Computed values

amorphous SiO2 with 4.1 OH per nm², N atom (in a molecule with no bond to the surface; bonded to 2 C; accepting an H bond from O) of intact adsorbed imidazole, coverage 0.69 per nm² / HSE06 ΔSCF on r2SCAN+rVV10 geometries (remark: its lab check passed, but had no case like this; one small patch, and a learned potential made the glass; the surface is metastable, as it has a lower form) / core-level N 1s binding energy (from the vacuum level of the adsorbate-free surface, calibrated to one measured line): 404.65 eV
an O vacancy with 2 N in place of 2 O beside it near the interface of amorphous SiO2 on amorphous InGaZnO4 (model 2), 0.5 Å into the amorphous InGaZnO4 from interface 2 / DFT-r2SCAN (remark: one site in one model; the glass itself may hold the carrier; the defect moves or rebonds away from this site; includes a wider rearrangement of the stack; an unsure charge correction; the same calculation in HSE06 missed its lab check) / transition level above valence band of amorphous InGaZnO4 (+4/+2): 0.78 eV / transition level above valence band of amorphous InGaZnO4 (+2/0): 0.88 eV
β-Ga2O3 (C2/m), Li on Ga's site, tetrahedral Ga site, charge -2, no free-carrier scattering, 1e20 defects/cm³ / r2SCAN + T-matrix and Boltzmann transport (remark: this method missed its lab check on dopants that give free carriers; the defect's scattering is probably a little low; the change in the bonds probably reaches beyond the atoms calculated) / mean phonon-defect scattering rate (1.5 THz): 1.3 ns⁻¹ / mean phonon-defect scattering rate (2 THz): 3.9 ns⁻¹ / mean phonon-defect scattering rate (3 THz): 16 ns⁻¹ / mean phonon-defect scattering rate (4 THz): 61 ns⁻¹ / mean phonon-defect scattering rate (6 THz): 100 ns⁻¹
bare (010) surface of NiSi (space group Pnma, b < a and b < c), Ga atom (bonded to 3 C, and to 2 Ni of the surface) of intact adsorbed GaEt3, adsorbed at an areal density of 0.89/nm² / PBEsol ΔSCF on r2SCAN+rVV10 geometries (remark: not checked against measurements; the thin slab distorts; the surface is metastable, as it has a lower form; partly dissociated, with a bond stretched by over 18%; at best metastable, as a reacted form is lower) / core-level Ga 2p3/2 binding-energy shift (relative to Ga bonded to 3 C in gaseous GaEt3, after adding the adsorbate-free surface's work function): -1.80 eV